Simulation summary

Calculations on Ga4LaZn2 in #65 with DFT (r2SCAN) yield a unscreened plasma energy of free electrons of 6.25 eV, a least unscreened plasma energy over polarisations of 3.69 eV, a lowest plasmon of 13.11 eV, a plasmonic quality −ε1/ε2 at 633 nm of 0.76, a sunlight absorbed by an opaque piece of 26 % and a daylight through a 10 nm film of 18 %.

Calculations on Cl6GaKRb2 in #164 with r2SCAN+rVV10 yield a theoretical band gap of 3.89 eV.

With r2SCAN shifted to the HSE06 gap, we obtain for Li2O4PdRb2 in #12 a theoretical onset above band gap of 0.32 eV, an onset of direct absorption at 10 per μm of 3.51 eV, a direct absorption at 589 nm of 0.00 per μm and an efficiency of an ideal solar cell 0.5 μm thick by direct absorption of 6.8 %.

With DFT (r2SCAN), we obtain for Ti3Cu2O in P4132 a nearest neighbours (Ti–O) of 2.10 Å and a nearest neighbours (Cu–Cu) of 2.48 Å.